Relaxed structures from a DFT study of CHCHCCHCHCHCCO adsorbed on Rh(100)

They can include metastable forms and reference structures, such as a clean host or a free molecule. Learned potentials proposed many of the starting structures, and made any amorphous part.

A slab (C8H5ORh80), relaxed in rev-vdW-DF2 with the first 48 atoms held:
94
Lattice="10.7803 0 0 0 10.7803 0 0 0 22.5" pbc="T T F"
Rh 0 0 6
Rh 2.695 0 6
Rh 5.39 0 6
Rh 8.085 0 6
Rh 0 2.695 6
Rh 2.695 2.695 6
Rh 5.39 2.695 6
Rh 8.085 2.695 6
Rh 0 5.39 6
Rh 2.695 5.39 6
Rh 5.39 5.39 6
Rh 8.085 5.39 6
Rh 0 8.085 6
Rh 2.695 8.085 6
Rh 5.39 8.085 6
Rh 8.085 8.085 6
Rh 1.347 1.347 7.906
Rh 4.043 1.347 7.906
Rh 6.738 1.347 7.906
Rh 9.433 1.347 7.906
Rh 1.347 4.043 7.906
Rh 4.043 4.043 7.906
Rh 6.738 4.043 7.906
Rh 9.433 4.043 7.906
Rh 1.347 6.738 7.906
Rh 4.043 6.738 7.906
Rh 6.738 6.738 7.906
Rh 9.433 6.738 7.906
Rh 1.347 9.433 7.906
Rh 4.043 9.433 7.906
Rh 6.738 9.433 7.906
Rh 9.433 9.433 7.906
Rh 0 0 9.811
Rh 2.695 0 9.811
Rh 5.39 0 9.811
Rh 8.085 0 9.811
Rh 0 2.695 9.811
Rh 2.695 2.695 9.811
Rh 5.39 2.695 9.811
Rh 8.085 2.695 9.811
Rh 0 5.39 9.811
Rh 2.695 5.39 9.811
Rh 5.39 5.39 9.811
Rh 8.085 5.39 9.811
Rh 0 8.085 9.811
Rh 2.695 8.085 9.811
Rh 5.39 8.085 9.811
Rh 8.085 8.085 9.811
Rh 6.725 1.339 11.729
Rh 9.43 1.35 11.726
Rh 1.333 1.368 11.745
Rh 4.048 1.356 11.739
Rh 1.355 4.048 11.736
Rh 4.048 4.034 11.72
Rh 6.746 4.037 11.728
Rh 9.442 4.046 11.736
Rh 1.345 6.748 11.724
Rh 6.751 6.735 11.728
Rh 9.412 6.728 11.748
Rh 4.046 6.751 11.715
Rh 1.34 9.439 11.736
Rh 4.036 9.446 11.718
Rh 6.742 9.421 11.738
Rh 9.443 9.434 11.722
Rh 2.719 2.692 13.549
Rh 2.703 5.411 13.521
Rh 2.697 8.098 13.545
Rh 8.088 10.754 13.538
Rh 2.698 0.004 13.551
Rh 5.383 0.001 13.552
Rh 8.094 2.599 13.581
Rh 0.03 5.43 13.616
Rh 5.316 5.395 13.577
Rh 5.397 8.095 13.598
Rh 8.066 8.061 13.63
Rh 10.774 8.08 13.553
Rh 10.775 10.777 13.555
Rh 0.041 2.668 13.689
Rh 5.401 2.733 13.663
Rh 8.15 5.364 13.812
C 6.67 5.96 15.047
C 8.443 3.849 15.168
C 0.158 4.174 15.167
C 6.761 7.418 15.205
C 7.307 3.1 15.629
C 9.778 3.485 15.601
C 5.738 5.059 15.647
C 5.951 3.61 15.657
H 1.052 4.17 15.803
H 7.491 2.199 16.228
O 6.75 8.107 16.22
H 5.243 3.039 16.267
H 4.938 5.453 16.284
H 9.855 2.785 16.448

A slab (C8H5ORh80), relaxed in rev-vdW-DF2 with the first 48 atoms held:
94
Lattice="10.7803 0 0 0 10.7803 0 0 0 22.5" pbc="T T F"
Rh 0 0 6
Rh 2.695 0 6
Rh 5.39 0 6
Rh 8.085 0 6
Rh 0 2.695 6
Rh 2.695 2.695 6
Rh 5.39 2.695 6
Rh 8.085 2.695 6
Rh 0 5.39 6
Rh 2.695 5.39 6
Rh 5.39 5.39 6
Rh 8.085 5.39 6
Rh 0 8.085 6
Rh 2.695 8.085 6
Rh 5.39 8.085 6
Rh 8.085 8.085 6
Rh 1.347 1.347 7.906
Rh 4.043 1.347 7.906
Rh 6.738 1.347 7.906
Rh 9.433 1.347 7.906
Rh 1.347 4.043 7.906
Rh 4.043 4.043 7.906
Rh 6.738 4.043 7.906
Rh 9.433 4.043 7.906
Rh 1.347 6.738 7.906
Rh 4.043 6.738 7.906
Rh 6.738 6.738 7.906
Rh 9.433 6.738 7.906
Rh 1.347 9.433 7.906
Rh 4.043 9.433 7.906
Rh 6.738 9.433 7.906
Rh 9.433 9.433 7.906
Rh 0 0 9.811
Rh 2.695 0 9.811
Rh 5.39 0 9.811
Rh 8.085 0 9.811
Rh 0 2.695 9.811
Rh 2.695 2.695 9.811
Rh 5.39 2.695 9.811
Rh 8.085 2.695 9.811
Rh 0 5.39 9.811
Rh 2.695 5.39 9.811
Rh 5.39 5.39 9.811
Rh 8.085 5.39 9.811
Rh 0 8.085 9.811
Rh 2.695 8.085 9.811
Rh 5.39 8.085 9.811
Rh 8.085 8.085 9.811
Rh 6.746 1.332 11.727
Rh 9.442 1.346 11.742
Rh 1.349 1.363 11.731
Rh 4.048 1.355 11.727
Rh 6.736 4.042 11.722
Rh 9.445 4.043 11.729
Rh 4.032 4.051 11.737
Rh 1.338 6.736 11.72
Rh 4.038 6.745 11.735
Rh 6.717 6.723 11.742
Rh 9.425 6.736 11.731
Rh 1.338 9.437 11.712
Rh 4.056 9.436 11.714
Rh 6.731 9.435 11.735
Rh 9.422 9.429 11.718
Rh 1.348 4.012 11.765
Rh 8.089 2.693 13.528
Rh 0.004 5.423 13.55
Rh 2.676 8.088 13.519
Rh 5.394 8.107 13.548
Rh 8.081 8.091 13.549
Rh 10.769 8.106 13.547
Rh 0.011 0.012 13.627
Rh 5.478 2.701 13.576
Rh 2.658 5.418 13.616
Rh 8.083 5.393 13.553
Rh 2.708 10.69 13.572
Rh 8.092 10.769 13.554
Rh 5.361 0.008 13.661
Rh 10.75 2.791 13.684
Rh 5.417 5.43 13.689
Rh 2.726 2.757 13.819
C 0.691 1.316 15.067
C 2.149 1.261 15.058
C 4.242 3.049 15.172
C 3.912 5.544 15.169
C 3.05 0.325 15.642
C 4.997 1.916 15.631
C 4.604 4.386 15.603
C 4.498 0.556 15.655
O 10.685 1.942 15.822
H 3.914 6.438 15.806
H 5.901 2.103 16.225
H 2.667 10.291 16.267
H 5.073 10.633 16.267
H 5.305 4.465 16.449
